According to GGA-PBE, orthorhombic Ag5CuSn2 (Pmm2, No. 25) (+1.2% uniaxial strain along [100]) has a distance from tin to the furthest atom in its first coordination sphere of 3.057 angstrom and an average strain perpendicular to the loading direction of -0.454 %. At the r²SCAN level, SnSi2Ge3 (Cc) (+0.75% biaxial strain in the (001) plane) shows a distance from tin to the furthest atom in its first coordination sphere of 2.644 angstrom and a relative change in the (001) interplanar spacing of -0.277 %. At the rev-vdW-DF2 level, orthorhombic Sn2SSe (Amm2, No. 38) shows a distance from tin to the furthest atom in its first coordination sphere of 2.976 angstrom. At the r²SCAN level, triclinic Sn2Si4CGe5 (P1, No. 1) shows a distance from tin to the furthest atom in its first coordination sphere of 2.570 angstrom. According to GGA-PBEsol, orthorhombic Sr3Al2Sn2 (Immm, No. 71) has a distance from tin to the furthest atom in its first coordination sphere of 2.711 angstrom. According to r²SCAN, monoclinic Ag2CuSn (P2_1/m, No. 11) (-0.75% biaxial strain in the (010) plane) has a distance from tin to the furthest atom in its first coordination sphere of 3.280 angstrom and a relative change in the (010) interplanar spacing of 0.837 %. At the GGA-PBE level, SnSi7C8 (Pm) (+1.5% biaxial strain in the (001) plane) shows a distance from tin to the furthest atom in its first coordination sphere of 2.145 angstrom and a relative change in the (001) interplanar spacing of -0.329 %. According to GGA-PBE, Sn2GeSi3N8 (Pm) (-1.2% uniaxial strain along [001]) has a distance from tin to the furthest atom in its first coordination sphere of 2.086 angstrom and an average strain perpendicular to the loading direction of 0.341 %. According to GGA-PBEsol, triclinic K4SnO4 (P-1, No. 2) (-1% biaxial strain in the (001) plane) has a distance from tin to the furthest atom in its first coordination sphere of 1.990 angstrom and a relative change in the (001) interplanar spacing of 1.067 %. According to PBE+D3(BJ), monoclinic SnHgSe2 (Cm, No. 8) (-0.5% biaxial strain in the (001) plane) has a distance from tin to the furthest atom in its first coordination sphere of 2.730 angstrom and a relative change in the (001) interplanar spacing of 1.137 %. At the PBE+D3(BJ) level, ZrTi2SnTe8 (C2/m) (-2.25% uniaxial strain along [010]) shows a distance from tin to the furthest atom in its first coordination sphere of 2.960 angstrom and an average strain perpendicular to the loading direction of 0.764 %. According to GGA-PBEsol, Cu3Ti-type Cu3Sn (-2.4% biaxial strain in the (001) plane) has a distance from tin to the furthest atom in its first coordination sphere of 2.808 angstrom and a relative change in the (001) interplanar spacing of 3.470 %.